Calculated properties

monoclinic Bi$_2$Se$_2$Te in Pm, no. 6 by r2SCAN+D3(BJ) → lattice constant a 7.301 angstrom, unit-cell parameter b 4.227 angstrom, lattice constant c 10.33 angstrom, mass density 7.521 g cm⁻³, average distance from each atom to its closest neighbor 2.925 angstrom, interaxial angle β in the conventional cell 103.1 deg; vs experiment: Bi2Se2Te (skippenite, R-3m): density = 7.94 g/cm³ (calculated from X-ray cell)